Simulation summary

Cu2InGaTe4 in I-4, no. 82
functional: HSE06 with spin–orbit coupling
Seebeck coefficient along a at zero doping and T = 600 K: -484 uV/K
Seebeck coefficient along a at zero doping and T = 900 K: -280 uV/K
c-axis Seebeck coefficient αc (undoped, T = 600 K): -406 uV/K
c-axis Seebeck coefficient αc (undoped, T = 900 K): -171 uV/K

Sr3Te2S in P-3m1, no. 164
functional: r²SCAN with spin–orbit coupling
Seebeck coefficient along a at zero doping and T = 900 K: -279 uV/K
c-axis Seebeck coefficient αc (undoped, T = 900 K): -899 uV/K

ZnSnAsP in Cc, no. 9
functional: r²SCAN with spin–orbit coupling
remark: The undoped crystal's own electrons and holes change the coefficient by 10 μV/K or more up to 10¹⁸ per cm³ at 900 K, and the second set's often at heavier doping and lower temperature too. Those values hang on the gap, and on giving electrons and holes the same relaxation time. r2SCAN usually makes a gap too narrow. HSE06 gives these bands a gap of 1.14 eV
S (undoped, 600 K): -408 uV/K
S (undoped, 900 K): -262 uV/K

WMoSe4 in P-6m2
functional: r²SCAN with spin–orbit coupling
remark: The undoped crystal's own electrons and holes change the coefficient by 10 μV/K or more up to 10¹⁸ per cm³ at 900 K, and the second set's often at heavier doping and lower temperature too. Those values hang on the gap, and on giving electrons and holes the same relaxation time. r2SCAN usually makes a gap too narrow. HSE06 gives these bands a gap of 1.30 eV
Seebeck coefficient along a at zero doping and T = 600 K: -52 uV/K
Seebeck coefficient along a at zero doping and T = 900 K: -1 uV/K
c-axis Seebeck coefficient αc (undoped, T = 600 K): -534 uV/K
c-axis Seebeck coefficient αc (undoped, T = 900 K): -440 uV/K

Nb3S5 in P1, no. 1
functional: HSE06 with spin–orbit coupling
thermoelectric power of the undoped crystal along its lowest-resistivity direction at 300 K: 38 uV/K
thermoelectric power of the undoped crystal along its lowest-resistivity direction at 600 K: 58 uV/K
thermoelectric power of the undoped crystal along its lowest-resistivity direction at 900 K: 67 uV/K
intrinsic Seebeck coefficient along the second most conductive axis at 300 K: 19 uV/K
intrinsic Seebeck coefficient along the second most conductive axis at 600 K: 55 uV/K
intrinsic Seebeck coefficient along the second most conductive axis at 900 K: 83 uV/K

ZrTi2Pt4Sb4 in I-42m, no. 121
functional: r²SCAN with spin–orbit coupling
remark: The undoped crystal's own electrons and holes change the coefficient by 10 μV/K or more up to 10¹⁹ per cm³ at 900 K, and the second set's often at heavier doping and lower temperature too. Those values hang on the gap, and on giving electrons and holes the same relaxation time. HSE06 gives these bands a gap of 1.40 eV
Seebeck coefficient along a at zero doping and T = 600 K: 274 uV/K
Seebeck coefficient along a at zero doping and T = 900 K: 194 uV/K
c-axis Seebeck coefficient αc (undoped, T = 600 K): -349 uV/K
c-axis Seebeck coefficient αc (undoped, T = 900 K): -212 uV/K

Cu2InAlSe4 in I-4, no. 82
functional: HSE06 with spin–orbit coupling
S (undoped, 900 K): -553 uV/K

Ag2HgGeO4 in Fmm2
functional: r²SCAN with spin–orbit coupling
remark: The undoped crystal's own electrons and holes change the coefficient by 10 μV/K or more up to 10²¹ per cm³ at 300 K, up to 10²¹ at 600 K and up to 10²¹ at 900 K, and the second set's often at heavier doping and lower temperature too. Those values, of which some even have their sign reversed, hang on the overlap, and on giving electrons and holes the same relaxation time. r2SCAN can close a real gap. HSE06 gives these bands a gap of 0.81 eV
c-axis Seebeck coefficient αc (undoped, T = 300 K): -34 uV/K
c-axis Seebeck coefficient αc (undoped, T = 600 K): -65 uV/K
c-axis Seebeck coefficient αc (undoped, T = 900 K): -80 uV/K